Simulation summary

trigonal VW2S4Te2 (P3m1) / optB88-vdW / near-Fermi-level density of states (DOS, window half-width ≈ 0.2 eV) 0.273 states/eV per atom / spin polarization ratio near the Fermi energy -13.49 % / largest single-site spin moment (m_max) 0.673 Bohr magnetons